First-principles data

NiCo2S4 (Fd-3m) was studied in CHGNet 0.3.0 (machine-learned potential), where its cell volume per atom equals 14.5 Å³ per atom.